DFT results

We ran LDA on Mn3ZnF8 (P2/m) and found that its formation energy is -2.47 eV per atom.
When ordered SnSe1.75S0.25 (P3m1) is calculated with r²SCAN+D3(BJ), the formation energy is -0.46 eV per atom.